1. scission of surface-bound CNC(CH3)NC into surface-bound CH3CNC and CN on Ru(10-15): RPBE//rev-vdW-DF2 activation barrier from the adsorbed reactant 0.59 eV
2. scission of surface-bound NH2NH into surface-bound NH2 and NH on Mo(321): rev-vdW-DF2 (remark: this method missed its lab check) activation barrier from the adsorbed reactant 0.48 eV
3. reaction (Cp)* → cyclo[CCHCHCHCH]* + H* on Rh(111) precovered with 4.0 CO per nm², 1.01 nm² of surface per periodic cell: optB88-vdW//rev-vdW-DF2 (remark: the same calculation in rev-vdW-DF2 missed its lab check on clean surfaces' barriers) activation barrier from the adsorbed reactant 1.29 eV, reverse activation barrier from the separately adsorbed products 0.39 eV, energy of the transition state less that on the clean surface, both relative to the gas -0.21 eV
4. AlH(CH3)2* → AlH(CH3)* + CH3* on Al-terminated θ-CuAl2(001) with 21.9 preadsorbed Cu atoms per nm², 1.46 nm² of surface per periodic cell: RPBE//rev-vdW-DF2 (remark: the surface itself rearranges; the layer rearranges into a lower form than its reference; it may split as it lands; the layer has a lower arrangement that the search missed; counts from the reactant's rearranged layer; the top may be too high, as its layer is in a higher form than the reactant's; the layer is metastable) activation barrier from the adsorbed reactant 1.13 eV
5. the reaction IrF6* → IrF5* + F* on Ir(111) precovered with 9.7 F per nm², 1.03 nm² cell: r²SCAN+rVV10//rev-vdW-DF2 (remark: the same calculation in rev-vdW-DF2 missed its lab check on clean surfaces' barriers) activation barrier from the adsorbed reactant 0.61 eV, energy of the transition state relative to the gas-phase reactant -2.29 eV, energy of the transition state less that on the clean surface, both relative to the gas 0.47 eV
6. reaction SiH3N(CH3)2* → N(CH3)2* + SiH3* on Si/Ti-terminated C54-TiSi2(131) (axes a < b < c): RPBE//rev-vdW-DF2 activation barrier from the adsorbed reactant 0.08 eV, energy of the transition state relative to the gas-phase reactant -0.55 eV
7. elementary step MoO* → Mo* + O* over the silicon-terminated (10-11) facet of hexagonal MoSi2: r²SCAN+rVV10//rev-vdW-DF2 (remark: the same calculation in rev-vdW-DF2 missed its lab check; the saddle has no imaginary mode on a rigid slab; the barrier may be far too high, as the path may not begin at the reactant's lowest pose) activation barrier from the adsorbed reactant 0.95 eV
8. elementary step CH2CH* + * → CH2C* + H* on Al3Ta(110) with Al termination: optB88-vdW//rev-vdW-DF2 (remark: the same calculation in rev-vdW-DF2 missed its lab check) activation barrier from the adsorbed reactant 0.82 eV